Calculated properties

| crystal | symmetry | functional | result |
|---|---|---|---|
| orthorhombic La3PtN | No. 62 | DFT-r2SCAN | ε_2^inter(3 eV) 5.8; ε_2^inter(5 eV) 8.8 |
| InSn2S3 | Immm | DFT-r2SCAN | ε_2^inter(0.5 eV) 1.4; ε_2^inter(0.75 eV) 6.1; ε_2^inter(1 eV) 34; ε_2^inter(1.25 eV) 13; ε_2^inter(1.5 eV) 12; ε_2^inter(2 eV) 17 |
| orthorhombic SrZn2In | No. 51 | DFT-r2SCAN | ε_2^inter(3 eV) 10; ε_2^inter(5 eV) 4.3 |
| cubic YHg | No. 221 | DFT-r2SCAN | ε_2^inter(0.5 eV) 15; ε_2^inter(0.75 eV) 8.9; ε_2^inter(1 eV) 12; ε_2^inter(1.25 eV) 15; ε_2^inter(1.5 eV) 18; ε_2^inter(2 eV) 17 |
| monoclinic HfTiC | No. 12 | DFT-r2SCAN | ε_2^inter(0.5 eV) 46; ε_2^inter(0.75 eV) 36; ε_2^inter(1 eV) 26; ε_2^inter(1.25 eV) 20; ε_2^inter(1.5 eV) 20; ε_2^inter(2 eV) 15 |
| rhombohedral Ta2W3Mo2 | No. 166 | DFT-r2SCAN | ε_2^inter(0.5 eV) 57; ε_2^inter(0.75 eV) 43; ε_2^inter(1 eV) 40; ε_2^inter(1.25 eV) 36; ε_2^inter(1.5 eV) 32; ε_2^inter(2 eV) 26 |
| cubic HfTcRhSn | No. 216 | DFT-r2SCAN | ε_2^inter(3 eV) 16; ε_2^inter(5 eV) 15 |
| hexagonal LaRh4Cu | No. 187 | DFT-r2SCAN | ε_2^inter(0.5 eV) 118; ε_2^inter(0.75 eV) 56; ε_2^inter(1 eV) 47; ε_2^inter(1.25 eV) 39; ε_2^inter(1.5 eV) 34; ε_2^inter(2 eV) 27 |
| tetragonal La2Cu4InAl3 | No. 115 | DFT-r2SCAN | ε_2^inter(0.5 eV) 65; ε_2^inter(0.75 eV) 36; ε_2^inter(1 eV) 29; ε_2^inter(1.25 eV) 21; ε_2^inter(1.5 eV) 15; ε_2^inter(2 eV) 14 |
| orthorhombic Ba2AuZn | No. 38 | DFT-r2SCAN | ε_2^inter(0.5 eV) 70; ε_2^inter(0.75 eV) 48; ε_2^inter(1 eV) 26; ε_2^inter(1.25 eV) 23; ε_2^inter(1.5 eV) 17; ε_2^inter(2 eV) 7.3 |
| Hf7B6C3 | Cmmm | DFT-r2SCAN | ε_2^inter(3 eV) 15; ε_2^inter(5 eV) 7.7 |
| TiFe2Rh | F-43m | DFT-r2SCAN | ε_2^inter(3 eV) 20; ε_2^inter(5 eV) 8.4 |
| tetragonal DyCr2Si2 | No. 139 | DFT-r2SCAN | ε_2^inter(0.5 eV) 8.3; ε_2^inter(0.75 eV) 27; ε_2^inter(1 eV) 24; ε_2^inter(1.25 eV) 18; ε_2^inter(1.5 eV) 12; ε_2^inter(2 eV) 29 |
| LaHg2Cd | Fm-3m | DFT-r2SCAN | ε_2^inter(0.5 eV) 19; ε_2^inter(0.75 eV) 42; ε_2^inter(1 eV) 52; ε_2^inter(1.25 eV) 40; ε_2^inter(1.5 eV) 18; ε_2^inter(2 eV) 8.2 |
| tetragonal Sc3PdAg2 | No. 123 | DFT-r2SCAN | ε_2^inter(0.5 eV) 47; ε_2^inter(0.75 eV) 19; ε_2^inter(1 eV) 9.9; ε_2^inter(1.25 eV) 5.8; ε_2^inter(1.5 eV) 6.0; ε_2^inter(2 eV) 5.6 |
| cubic BaSn2 | No. 227 | DFT-r2SCAN | ε_2^inter(0.5 eV) 148; ε_2^inter(0.75 eV) 43; ε_2^inter(1 eV) 24; ε_2^inter(1.25 eV) 12; ε_2^inter(1.5 eV) 11; ε_2^inter(2 eV) 10 |
| tetragonal TiAgAl2 | No. 123 | DFT-r2SCAN | ε_2^inter(0.5 eV) 28; ε_2^inter(0.75 eV) 23; ε_2^inter(1 eV) 24; ε_2^inter(1.25 eV) 19; ε_2^inter(1.5 eV) 17; ε_2^inter(2 eV) 16 |
| TaNi2Ir | Amm2 | DFT-r2SCAN | ε_2^inter(0.5 eV) 47; ε_2^inter(0.75 eV) 42; ε_2^inter(1 eV) 37; ε_2^inter(1.25 eV) 40; ε_2^inter(1.5 eV) 38; ε_2^inter(2 eV) 31 |
| orthorhombic Ca5Mg3 | No. 65 | DFT-r2SCAN | ε_2^inter(0.5 eV) 99; ε_2^inter(0.75 eV) 43; ε_2^inter(1 eV) 22; ε_2^inter(1.25 eV) 14; ε_2^inter(1.5 eV) 8.7; ε_2^inter(2 eV) 3.6 |
| Pd8AuAs2 | C2/m | DFT-r2SCAN | ε_2^inter(0.5 eV) 76; ε_2^inter(0.75 eV) 45; ε_2^inter(1 eV) 39; ε_2^inter(1.25 eV) 29; ε_2^inter(1.5 eV) 24; ε_2^inter(2 eV) 18 |
| orthorhombic VMn3Rh4 | No. 47 | DFT-r2SCAN | ε_2^inter(3 eV) 16; ε_2^inter(5 eV) 9.5 |
| Sc4PtSnO | Cmcm | DFT-r2SCAN | ε_2^inter(3 eV) 11; ε_2^inter(5 eV) 8.5 |
| monoclinic Pd8Sn2Se | No. 12 | DFT-r2SCAN | ε_2^inter(3 eV) 9.2; ε_2^inter(5 eV) 5.9 |
| KTl2Sb | Cmcm | r²SCAN+rVV10 | ε_2^inter(0.5 eV) 17; ε_2^inter(0.75 eV) 18; ε_2^inter(1 eV) 16; ε_2^inter(1.25 eV) 14; ε_2^inter(1.5 eV) 13; ε_2^inter(2 eV) 19 |
| cubic ScRh2In | No. 225 | DFT-r2SCAN | ε_2^inter(3 eV) 11; ε_2^inter(5 eV) 11 |
| tetragonal SrHfRh2 | No. 123 | DFT-r2SCAN | ε_2^inter(0.5 eV) 95; ε_2^inter(0.75 eV) 50; ε_2^inter(1 eV) 25; ε_2^inter(1.25 eV) 20; ε_2^inter(1.5 eV) 16; ε_2^inter(2 eV) 11 |
| tetragonal Ta3Fe2 | No. 123 | DFT-r2SCAN | ε_2^inter(3 eV) 19; ε_2^inter(5 eV) 14 |
| monoclinic CuIrS4 | No. 14 | DFT-r2SCAN | ε_2^inter(3 eV) 7.4; ε_2^inter(5 eV) 9.8 |
| tetragonal Sc2Zr2CBi2 | No. 139 | DFT-r2SCAN | ε_2^inter(3 eV) 11; ε_2^inter(5 eV) 10 |
| orthorhombic CaLaGa3 | No. 63 | DFT-r2SCAN | ε_2^inter(0.5 eV) 23; ε_2^inter(0.75 eV) 23; ε_2^inter(1 eV) 23; ε_2^inter(1.25 eV) 21; ε_2^inter(1.5 eV) 16; ε_2^inter(2 eV) 19 |
| hexagonal YAgSi | No. 189 | DFT-r2SCAN | ε_2^inter(3 eV) 19; ε_2^inter(5 eV) 7.3 |
| orthorhombic AlCrO4 | No. 65 | r²SCAN+U | ε_2^inter(3 eV) 4.9; ε_2^inter(5 eV) 3.8 |